Calculated properties

Compound, Symmetry, Method, Formation energy [eV/atom]
CeAc2CrO6, Fm-3m, r2SCAN+U, -3.23
MnZr4S8, R-3m, DFT-r2SCAN, -1.69